| formula | symmetry | functional | K0 [GPa] |
|---|---|---|---|
| mu-Ta₆Ni₇ | - | r²SCAN+rVV10 | 235 |
| Dy₃CrO₆ | R3̄ | r2SCAN | 166 |